formula, symmetry, case, functional, calculated band gap [eV]
TiZnIn2, P4/mmm, constrained to the ScZnIn2 lattice, WC, 0.0